| compound | symmetry | case | functional | remark | smallest-magnitude principal value of the ¹¹⁹Sn hyperfine tensor [MHz] | A(¹¹⁹Sn) principal value (middle in magnitude) [MHz] | largest-magnitude principal value of the ¹¹⁹Sn hyperfine tensor [MHz] |
|---|---|---|---|---|---|---|---|
| rutile tin dioxide | P4_2/mnm | Mn_Sn center, charge 0, spin 3/2, about D2h symmetry, nucleus: Sn with 6 O at 2.05 to 2.09 Å, 3.67 Å from the atom with the most spin, mean of 4 alike | DFT-HSE06 | the isotropic part lacks core polarization | -14.5 | -14.5 | -17.1 |